| Formula | Case | Functional | Remark | Log10 of the uptake rate on TiSi2(001) over that on SiO2 (150 °C) | Log10 of the uptake rate on TiSi2(001) over that on SiO2 (250 °C) | Log10 of the uptake rate on TiSi2(001) over that on SiO2 (350 °C) |
|---|---|---|---|---|---|---|
| clean (001) surface of C54-phase TiSi2 compared with an amorphous SiO2 surface bearing 4.1 OH/nm² | initial uptake of HfI4 with no inhibitor, precursor gas at 10 Pa | transition-state theory on rev-vdW-DF2//r²SCAN+rVV10 (no better than guessing on published processes) | this method missed its lab check on sticking probabilities; first steps on ideal surfaces, not a film's selectivity; one patch of a glass that a learned potential made; the reference surface relaxed to a lower form; the slab has a lower form; this approach missed its lab check on selectivity; uptake on TiSi2(001) may be too high | 0.0 | 0.0 | 0.2 |